DFT results

crystal	space group	method	remark	result
Fr2AgScBr2Cl4	I4/mmm, no. 139	GGA-PBEsol	-	reciprocal of the direction-averaged inverse hole effective mass 0.714 m₀; Hill shear modulus 10.70 GPa; aggregate Young's modulus Y (VRH) 28.52 GPa; elastic constant C11 43.14 GPa; elastic constant C12 14.97 GPa
ordered In1.5Ga0.5Te5	Cm, no. 8	rVV10	doubtful	reciprocal of the direction-averaged inverse hole effective mass 0.411 m₀
Li2CaMgBrCl5	P1, no. 1	GGA-PBEsol	doubtful	reciprocal of the direction-averaged inverse hole effective mass 1.818 m₀
SnZn4Se5	I-4m2, no. 119	GGA-PBEsol	-	reciprocal of the direction-averaged inverse hole effective mass 0.725 m₀